Simulation summary

crystal  system  method  remark  ⁶⁷Zn quadrupolar coupling constant C_Q [MHz]  η (EFG)
In-Zn-O in the amorphous phase (In:Zn at. ratio 1:5)  Zn atom (neighbours O at 1.92, 1.94 and 2.14 Å; H at 1.62 Å; nearest metal Zn at 2.66 Å; 1.62 Å from the defect) at interstitial H (charge -1; as H on metal; nearest metals Zn at 1.6 Å, Zn at 1.9 Å, Zn at 2.1 Å, Zn at 3.0 Å and Zn at 3.1 Å)  r2SCAN  such values missed their lab check; a learned potential made the glass; usually not the lowest form at this charge  26.4  0.31